According to LAK on r²SCAN geometries, a Ga atom (bonded to 4 O at 1.80 to 1.89 Å) (the higher in coupling of 2 such) in amorphous InGaZnO4 (cooled at 270 K/ps) (defect-free, quenched sample 8) (remark: such values missed their lab check; a learned potential made the glass) has a ⁷¹Ga C_Q of -12.5 MHz.